Simulation summary

Compound  System  Functional  Remark  ΔE_rem (minimum over sites found, any ligands supplied by the surface) [eV]
diamond(100)-(2×1), with one H on each dimer atom, after adsorbing 15.8 O per nm²  removal of one surface atom as C(g), surface unit cell of 1.01 nm²  RPBE//r2SCAN+rVV10  not checked against measurements; an upper bound  9.16
F-exchanged Ge(100)-(2×1):Cl (one Cl per dimer atom) with 3.1 Cl per nm² converted to F  removal of one surface atom as GeF(g), surface unit cell of 1.28 nm²  HSE06//r2SCAN+rVV10  not checked against measurements; an upper bound  4.32
bare SrO-terminated tetragonal SrTiO3(001) after adsorption of 5.0 HCl per nm²  removal of one surface atom as H2O(g), surface unit cell of 1.21 nm²  RPBE//r2SCAN+rVV10  not checked against measurements; a rebuilt layer, which a real surface needn't reach; an upper bound  1.17